Calculated properties

With r²SCAN+rVV10, we obtain for AlMg2AgSe4 in I-42m a density of 4.12 g/cm^3, an energy relative to competing phases of 10 meV atom⁻¹ and a cohesive energy of 3.75 eV/atom.

With r²SCAN+rVV10, we obtain for Pb2TeCl2 in Pnma a density of 6.49 g/cm^3, an energy relative to competing phases of 95 meV atom⁻¹ and a cohesive energy of 3.25 eV/atom.

Calculations on HfCoGa5 in P4/mmm with r²SCAN+rVV10 yield a density of 8.98 g/cm^3, an energy relative to competing phases of -20 meV atom⁻¹, a cohesive energy of 4.20 eV/atom and a density of states at the Fermi level of 0.32 per eV per atom.

Calculations on Zr3C2N in P-3m1 with r²SCAN yield a density of 6.76 g/cm^3, an energy relative to competing phases of 2 meV atom⁻¹, a cohesive energy of 7.54 eV/atom and a density of states at the Fermi level of 0.17 per eV per atom.

Calculations on RuNi2La4 in I-42d with r²SCAN+rVV10 yield a density of 7.45 g/cm^3, an energy relative to competing phases of 45 meV atom⁻¹, a cohesive energy of 5.00 eV/atom and a density of states at the Fermi level of 0.29 per eV per atom.

With r²SCAN+rVV10, we obtain for MgY3O in Pm-3m a density of 4.55 g/cm^3, an energy relative to competing phases of 16 meV atom⁻¹, a cohesive energy of 4.87 eV/atom and a density of states at the Fermi level of 0.45 per eV per atom.

Calculations on sodium aluminum molybdate in C2/c with r²SCAN+rVV10 yield a density of 3.77 g/cm^3, an energy relative to competing phases of 0 meV atom⁻¹ and a cohesive energy of 5.71 eV/atom. In experiments on it, the density is 3.638 g/cm³ (monoclinic, theoretical density from crystal structure).

Calculations on Au7Pd5 in C2/m with r²SCAN yield a density of 16.11 g/cm^3, an energy relative to competing phases of 31 meV atom⁻¹, a cohesive energy of 3.78 eV/atom and a density of states at the Fermi level of 0.36 per eV per atom.

Calculations on Sn7AuGe16O48 in C2 with r²SCAN yield a density of 5.16 g/cm^3, an energy relative to competing phases of 101 meV atom⁻¹ and a cohesive energy of 4.78 eV/atom.

With r²SCAN, we obtain for GaAu4Cu15 in P4/mmm a density of 11.72 g/cm^3, an energy relative to competing phases of 5 meV atom⁻¹, a cohesive energy of 3.79 eV/atom and a density of states at the Fermi level of 0.29 per eV per atom.

Calculations on Li32MnTa31O64 in P-6m2 with r²SCAN yield a density of 9.46 g/cm^3, an energy relative to competing phases of 12 meV atom⁻¹ and a cohesive energy of 6.34 eV/atom.

Calculations on ZnHf2N in P63/mmc with r²SCAN yield a density of 11.69 g/cm^3, an energy relative to competing phases of 94 meV atom⁻¹, a cohesive energy of 5.84 eV/atom and a density of states at the Fermi level of 0.37 per eV per atom.

Calculations on Sn3CuRb in I4mm with r²SCAN yield a density of 6.20 g/cm^3, an energy relative to competing phases of 65 meV atom⁻¹, a cohesive energy of 2.97 eV/atom and a density of states at the Fermi level of 0.38 per eV per atom.

Calculations on ZrH16F32N16O48Xe15 in Cm with r²SCAN+D4 yield a density of 3.24 g/cm^3 and an energy relative to competing phases of 160 meV atom⁻¹.

With r²SCAN+rVV10, we obtain for Ga3Pt8La3 in Immm a density of 13.32 g/cm^3, an energy relative to competing phases of 133 meV atom⁻¹, a cohesive energy of 5.97 eV/atom and a density of states at the Fermi level of 0.50 per eV per atom.

With r²SCAN, we obtain for Dy2Cu12Ga5 in R-3m a density of 8.87 g/cm^3, an energy relative to competing phases of 53 meV atom⁻¹ and a density of states at the Fermi level of 0.41 per eV per atom.

Calculations on OsPS in P21/c with r²SCAN+rVV10 yield a density of 9.29 g/cm^3, an energy relative to competing phases of 71 meV atom⁻¹ and a cohesive energy of 5.65 eV/atom. When it is measured, the density is 9.24 g/cm³ (arsenopyrite type, 298 K, X-ray density).

Calculations on SnBa2S4 in P21/c with r²SCAN+rVV10 yield a density of 4.31 g/cm^3, an energy relative to competing phases of -4 meV atom⁻¹ and a cohesive energy of 4.57 eV/atom. In the lab, it shows a density of 4.09 g/cm³ (α, modified β-K2SO4 type).

With r²SCAN, we obtain for AlB2-type Ni2Th a density of 10.68 g/cm^3, an energy relative to competing phases of 36 meV atom⁻¹, a cohesive energy of 5.45 eV/atom and a density of states at the Fermi level of 1.08 per eV per atom.

With PBEsol, we obtain for TlPd7Sm8Sb16 in I-4m2 a density of 9.06 g/cm^3, an energy relative to competing phases of 29 meV atom⁻¹ and a density of states at the Fermi level of 0.56 per eV per atom.

Calculations on SnPd5Y in Pnma with r²SCAN+rVV10 yield a density of 9.98 g/cm^3, an energy relative to competing phases of 115 meV atom⁻¹, a cohesive energy of 4.92 eV/atom and a density of states at the Fermi level of 0.47 per eV per atom.

With r²SCAN, we obtain for CALYO in Cmcm a density of 4.67 g/cm^3, an energy relative to competing phases of 27 meV atom⁻¹ and a cohesive energy of 6.51 eV/atom.

Calculations on Ta2BaNa2O7 in I4/mmm with r²SCAN yield a density of 6.66 g/cm^3, an energy relative to competing phases of 27 meV atom⁻¹ and a cohesive energy of 6.27 eV/atom.

With r²SCAN+rVV10, we obtain for As14Te13S8 in R-3 a density of 5.41 g/cm^3, an energy relative to competing phases of 50 meV atom⁻¹ and a cohesive energy of 2.89 eV/atom.

With r²SCAN+U+rVV10, we obtain for β-FeMoO4 in C2/m a density of 4.39 g/cm^3 and an energy relative to competing phases of 40 meV atom⁻¹. When it is measured, the density is 4.368 g/cm³ (β (MnMoO4 type, monoclinic), X-ray density).

With r²SCAN, we obtain for SnTi3O8 in P2 a density of 5.07 g/cm^3, an energy relative to competing phases of 23 meV atom⁻¹ and a cohesive energy of 6.26 eV/atom.

Calculations on La36CrW5O72 in P-1 with r²SCAN yield a density of 6.50 g/cm^3, an energy relative to competing phases of 23 meV atom⁻¹ and a cohesive energy of 6.87 eV/atom.

Calculations on GaSc36Ge18N18 in P-6m2 (no spin) with r²SCAN yield a density of 4.81 g/cm^3, a cohesive energy of 5.56 eV/atom and a density of states at the Fermi level of 0.264 per eV per atom.

With r²SCAN+U, we obtain for CoTe2O5 in Pbcn a density of 5.57 g/cm^3 and an energy relative to competing phases of 25 meV atom⁻¹.

Calculations on Th2AsON in P3m1 with r²SCAN yield a density of 9.47 g/cm^3, an energy relative to competing phases of -25 meV atom⁻¹ and a cohesive energy of 7.02 eV/atom.

Calculations on Rh2MgY2 in P4/mbm with r²SCAN yield a density of 6.43 g/cm^3, an energy relative to competing phases of 59 meV atom⁻¹, a cohesive energy of 4.86 eV/atom and a density of states at the Fermi level of 0.58 per eV per atom.

With r²SCAN+rVV10, we obtain for ScCl3 in R-3 (no spin) a density of 2.46 g/cm^3 and a cohesive energy of 4.55 eV/atom. Experiment gives ScCl3 (R-3) a cohesive energy of 4.45 eV per atom (heats of formation). Experiment gives ScCl3 (rhombohedral, R-3) a density of 2.39 g/cm³ (298 K, X-ray density).